According to DFT (LDA), AgGaSiO4 in I212121 (at 3 GPa) has an orientationally averaged effective hole mass (harmonic average) of 1.554 m_0.

At the DFT-PBE level, Ba2PbHfO6 in Fm-3m (remark: doubtful) shows an orientationally averaged effective hole mass (harmonic average) of 1.234 m_0.

According to GFN1-xTB (tight binding), TiO2-II in Pbcn (-3% biaxial strain in the (010) plane) (remark: doubtful) has an orientationally averaged effective hole mass (harmonic average) of 1.353 m_0. Experiment gives unstrained TiO2 (anatase, I41/amd) a hole mass of 0.8 m_e (298 K).

According to DFT (LDA), Mg2Zn3O5 in Imm2 (remark: doubtful) has an orientationally averaged effective hole mass (harmonic average) of 0.788 m_0.

According to non-SCC DFTB+LJ (tight binding), hexagonal boron nitride (-2.25% biaxial (0001) strain at constant perpendicular cell length) (remark: doubtful) has an orientationally averaged effective hole mass (harmonic average) of 0.868 m_0.

According to vdW-DF, ordered W0.5Mo0.5Se2 in P-6m2 (+0.8% equibiaxial strain in (0001)) has an orientationally averaged effective hole mass (harmonic average) of 0.816 m_0.

According to DFT-PBEsol, ordered Sn0.5Ge0.25Si0.25O2 in Cmm2 has an orientationally averaged effective hole mass (harmonic average) of 1.462 m_0.

At the PBE+D3(BJ) level, portlandite (CaH2O2) (+1.5% biaxial (0001) strain at constant perpendicular cell length) shows an orientationally averaged effective hole mass (harmonic average) of 1.283 m_0, an energy relative to the unstrained structure of 1.516 meV per atom and a half-trace of the in-plane stress tensor (compression negative) of 1.992 GPa.

At the DFT-PBEsol level, Pb2GeSiO8 in Pm (remark: doubtful: the gap is so narrow that the bands may be inverted) shows an orientationally averaged effective hole mass (harmonic average) of 2.481 m_0.

At the mBJ level, SrPbZr2O6 in I-42m (-1.5% equibiaxial strain in (001)) (remark: doubtful) shows an orientationally averaged effective hole mass (harmonic average) of 1.311 m_0.

At the DFT (LDA) level, Ge5Si3 in R3m (remark: doubtful: the gap is so narrow that the bands may be inverted) shows an orientationally averaged effective hole mass (harmonic average) of 0.108 m_0.

At the DFT-r2SCAN level, rutile SnO2 in P42/mnm shows an orientationally averaged effective hole mass (harmonic average) of 1.414 m_0.

According to AM05, BaPbZr2O6 in Amm2 (+1.5% equibiaxial strain in (001)) (remark: doubtful) has an orientationally averaged effective hole mass (harmonic average) of 1.415 m_0.

At the rev-vdW-DF2 level, CaGeCl4 in P4/nmm shows an orientationally averaged effective hole mass (harmonic average) of 1.281 m_0.

According to PBE+D3(BJ), SnPtS2Se2 in P2/m (remark: doubtful: the gap is so narrow that the bands may be inverted) has an orientationally averaged effective hole mass (harmonic average) of 0.270 m_0.

At the r²SCAN+D3(BJ) level, ordered SnS1.25Se0.75 in Pm (Pm configuration, 50% heteroatomic pairs) shows an orientationally averaged effective hole mass (harmonic average) of 0.648 m_0.

According to MS2, a sheet of W2Mo2S5Se3 (+3.6% uniaxial strain in its plane, at right angles to a shortest lattice vector) has an orientationally averaged effective hole mass (harmonic average) of 2.121 m_0.

According to DFT-PBEsol, a sheet of AsSbSTe2 (-1.5% biaxial strain in its plane) has an orientationally averaged effective hole mass (harmonic average) of 0.198 m_0, an energy relative to the unstrained structure of 3.820 meV per atom and an average in-plane stress (tensile positive) of -1.503 N/m.

At the DFT-PBEsol level, ZrSnO4 in C2 (+1% equibiaxial strain in (001)) (remark: doubtful) shows an orientationally averaged effective hole mass (harmonic average) of 3.301 m_0.

According to RPBE, ordered Ba0.5Ca0.5HfO3 in Imm2 (remark: doubtful) has an orientationally averaged effective hole mass (harmonic average) of 2.381 m_0.

At the DFT-PBEsol level, Si2GeO6 in C2 (+0.75% biaxial strain in the (001) plane) (remark: doubtful) shows an orientationally averaged effective hole mass (harmonic average) of 3.259 m_0.

At the DFT (LDA) level, TiSi3C4 in P3m1 shows an orientationally averaged effective hole mass (harmonic average) of 0.728 m_0.

According to DFT-PBEsol, a sheet of CdZnF4 (+1.2% uniaxial strain along a shortest lattice vector) (remark: doubtful) has an orientationally averaged effective hole mass (harmonic average) of 3.012 m_0.

At the DFT-PBEsol level, Ga2AsCl in Pmn21 (+1% equibiaxial strain in (001)) shows an orientationally averaged effective hole mass (harmonic average) of 0.497 m_0, an energy relative to the unstrained structure of 0.482 meV per atom and a half-trace of the in-plane stress tensor (compression negative) of 0.378 GPa.